compound; symmetry; system; method; remark; result
surface of dried amorphous SiO2, with exposed Si atoms under strain and 1.4 free OH per square nanometre; -; "C atom (bonded to 3 H and C; one of 3 alike) of intact adsorbed NEt3, coverage 0.69 per nm²"; HSE06 ΔSCF on r2SCAN+rVV10 geometries; "not checked against measurements; one small patch, and a learned potential made the glass; the surface is metastable, as it has a lower form"; core-level C 1s binding-energy shift (relative to C bonded to 3 H and C in gaseous NEt3) 0.47 eV
Mo(110), with half a layer of O in threefold hollows (2×1); -; "C atom (in C6H16NSi; bonded to 3 H and C; one of 4 alike) of reacted SiH3(NiPr2) (split into C6H16NSi (on O) and H (on Mo)), coverage 0.89 per nm²"; RPBE ΔSCF on r2SCAN+rVV10 geometries; "not checked against measurements; other products may be lower; the hole is probably overscreened in this small cell"; C 1s core-level shift (CLS) referenced to C with 3 H and one C as neighbors in the free SiH3(NiPr2) molecule, with the surface's pre-adsorption work function added -0.02 eV
bare Ir(111); -; "C atom (bonded to H, 2 C and Ru; one of 7 alike) of intact adsorbed Ru(EtCp)2, coverage 0.98 per nm²"; r2SCAN ΔSCF on r2SCAN+rVV10 geometries; "not checked against measurements; partly dissociated, with a bond stretched by over 18%; at best metastable, as a reacted form is lower"; "C 1s binding energy shift relative to C bonded to H, 2 C and Ru in gas-phase Ru(EtCp)2 (1.43, 1.43 and 2.18 Å from its heavy neighbors), with the adsorbate-free surface's work function added 0.35 eV; initial-state part of the C 1s shift (relative to C bonded to H, 2 C and Ru in gaseous Ru(EtCp)2, 1.43, 1.43 and 2.18 Å from its heavy neighbours, after adding the adsorbate-free surface's work function) 2.24 eV; final-state (screening) part of the C 1s shift (relative to C bonded to H, 2 C and Ru in gaseous Ru(EtCp)2, 1.43, 1.43 and 2.18 Å from its heavy neighbours, after adding the adsorbate-free surface's work function) -1.89 eV"
0.25 ML O(hcp)/Ru(0001)-(2×2); -; C atom (bonded to 2 H, C and Ru) of intact adsorbed RuCpEt(CO)2, coverage 0.99 per nm²; RPBE ΔSCF on r2SCAN+rVV10 geometries; "not checked against measurements; at best metastable, as a reacted form is lower"; core-level C 1s binding-energy shift (relative to C bonded to 2 H, C and Ru in gaseous RuCpEt(CO)2, after adding the adsorbate-free surface's work function) -0.85 eV
HfO2(-111) (monoclinic, hydroxylated, 2.3 terminal OH nm⁻² + 2.3 bridging OH nm⁻²); -; "C atom (in C5H7O2; bonded to O and 2 C; one of 2 alike) of reacted acetylacetone (enol) (split into C5H7O2 (on Hf) and H (on O)), coverage 0.76 per nm²"; PBEsol ΔSCF on r2SCAN+rVV10 geometries; "not checked against measurements; other products may be lower; less sure, as electrons probably drifted into a level that the hole pulls down"; C 1s BE relative to C coordinated to O and 2 C in acetylacetone vapor (1.31, 1.38 and 1.49 Å from the adjacent heavy atoms) -0.69 eV
diamond cubic Si; Fd-3m; Te on Si's site next to interstitial C, charge +2, atom: C with 4 Si at 1.80 to 1.95 Å, part of the defect; PBEsol ΔSCF on r2SCAN geometries; "such values missed their lab check; one k-point can split like atoms by about 0.3 eV"; C 1s BE shift referenced to the carbon-on-silicon defect with charge 0 -0.44 eV
hydroxylated wurtzite ZnO(0001), with 5.6 bridging OH per nm²; -; "C atom (in C2H5Zn; bonded to 3 H and C) of the adsorbed product of the step O-H* + ZnEt2 → O-ZnEt* + C2H6, coverage 0.92 per nm²"; HSE06 ΔSCF on r2SCAN+rVV10 geometries; "not checked against measurements; the slab has an unscreened polarization field; the product may have lower forms"; core-level C 1s binding-energy shift (relative to C bonded to 3 H and C in gaseous ZnEt2) -2.10 eV
bare amorphous InGaZnO4; -; "C atom (in CF; bonded to F, and to O and Ga of the surface) of reacted CF2 (split into CF (on Ga and O) and F (on Ga and Zn)), coverage 0.86 per nm²"; HSE06 ΔSCF on r2SCAN+rVV10 geometries; "not checked against measurements; one small patch, and a learned potential made the glass; other products may be lower; less sure, as electrons probably drifted into a level that the hole pulls down"; C 1s chemical shift referenced to the carbon atom bonded to 2 F in the free CF2 molecule -2.78 eV
bare W(110); -; "C atom (in C6H17N3Si; bonded to 3 H and N; C-N 1.47 Å; one of 4 alike) of reacted SiH(NMe2)3 (split into C6H18N3Si (on W) and H (on W)), coverage 0.88 per nm²"; r2SCAN ΔSCF on r2SCAN+rVV10 geometries; "not checked against measurements; other products may be lower"; "C 1s core-level shift relative to C bonded to 3 H and N in gas-phase SiH(NMe2)3, with the work function of the adsorbate-free surface added -0.57 eV; initial-state part of the C 1s shift (relative to C bonded to 3 H and N in gaseous SiH(NMe2)3, after adding the adsorbate-free surface's work function) 1.64 eV; final-state (screening) part of the C 1s shift (relative to C bonded to 3 H and N in gaseous SiH(NMe2)3, after adding the adsorbate-free surface's work function) -2.21 eV"
polar-face SiO2/4H-SiC interface model 4; -; "C atom (bonded to 1 C at 1.53 Å and 3 Si at 1.90 to 1.93 Å; 1.2 Å from the defect's centre; 1.3 Å into the 4H-SiC from the interface at the Si face (0001) of 4H-SiC) at a regular C-C bond with added H (charge 0; spin moment 1 μB; 1.0 Å into the 4H-SiC from the interface at the Si face (0001) of 4H-SiC) in a stack"; HSE06 ΔSCF; "atoms' shifts narrowly missed their lab check; one small model of the interface; the mean of any spin-split line; the passivant doesn't stay bonded at the defect; the named bond stays whole, and another breaks"; C 1s binding energy minus its average over interior sites of the 4H-SiC without the defect 0.83 eV
bare α-Al2O3(0001); -; C atom (bonded to 3 H and S) of intact adsorbed MeSH, coverage 0.73 per nm²; r2SCAN ΔSCF on r2SCAN+rVV10 geometries; not checked against measurements; "core-level C 1s binding-energy shift (relative to C bonded to 3 H and S in gaseous MeSH) -0.24 eV; initial-state part of the C 1s shift (relative to C bonded to 3 H and S in gaseous MeSH) 0.82 eV; final-state (screening) part of the C 1s shift (relative to C bonded to 3 H and S in gaseous MeSH) -1.06 eV"
β-silicon nitride; -; pair made of silicon-site carbon and nitrogen-site carbon, charge +1, on the N site with 3 Si at 1.73 Å, atom: C with 3 N at 1.50 to 1.55 Å and 1 C at 1.68 Å, part of the defect; HSE06 ΔSCF on r2SCAN geometries; such values missed their lab check; C 1s BE shift referenced to the carbon-on-silicon defect with charge 0 -0.20 eV
bare (10-10) face of GaN; -; "C atom (in C3H9Si; bonded to 3 H and Si; C-Si 1.86 Å; one of 2 alike) of the adsorbed product of the step SiMe3(NMe2) → SiMe3* + NMe2*, coverage 1.01 per nm²"; r2SCAN ΔSCF on r2SCAN+rVV10 geometries; "not checked against measurements; the product may have lower forms"; "binding-energy offset of the C 1s XPS peak from that of C bonded to 3 H and one Si in gas-phase N-(trimethylsilyl)dimethylamine -1.08 eV; C 1s BE shift (initial-state only, vs. C bound to 3 H and Si in TMSDMA gas) 0.25 eV; final-state (relaxation) part of the C 1s binding-energy shift vs C bound to 3 H and one Si in gaseous (dimethylamino)trimethylsilane -1.33 eV"
bare C54-TiSi2(001); -; "C atom (bonded to 2 H, C and Zn, and to Ti of the surface; one of 2 alike) of intact adsorbed ZnEt2, coverage 0.64 per nm²"; PBEsol ΔSCF on r2SCAN+rVV10 geometries; "not checked against measurements; the thin slab distorts; the surface is metastable, as it has a lower form"; core-level C 1s binding-energy shift (relative to C bonded to 2 H, C and Zn in gaseous ZnEt2, after adding the adsorbate-free surface's work function) -1.59 eV
AlN(0001), with NH2 on three in four of the top Al atoms and NH3 on the rest; -; "C atom (in CHF2; bonded to H and 2 F, and to N of the surface) of reacted CF2 (turned into CHF2 (with H from the slab, on N)), coverage 1.00 per nm²"; HSE06 ΔSCF on r2SCAN+rVV10 geometries; "not checked against measurements; the slab has an unscreened polarization field; other products may be lower"; C 1s chemical shift referenced to the carbon atom bonded to 2 F in the free CF2 molecule -4.58 eV
4H-silicon carbide; -; carbon-site oxygen, 4H polytype, charge 0, on the C site with 4 Si at 1.89 Å, atom: C with 4 Si at 1.90 to 1.91 Å, 3.1 Å from the defect; r2SCAN ΔSCF; such values missed their lab check; "carbon 1s core-electron binding energy minus its value at the same site in the defect-free lattice 0.32 eV; C 1s core-level binding energy shift relative to the average over C sites in the perfect crystal 0.29 eV; initial-state contribution to the C 1s core-level shift relative to the same site in the perfect crystal 0.37 eV; final-state term of the C 1s CLS (referenced to the equivalent site in the defect-free bulk) -0.05 eV"